First-principles data

cubic zirconium nitride (Fm-3m)
functional: PBEsol + non-self-consistent spin-orbit coupling on rescaled r²SCAN geometries
remark: not checked against measurements
bulk Sharvin conductance per unit area in the [100] direction at 300 K: 1.05 ×10¹⁵ S/m²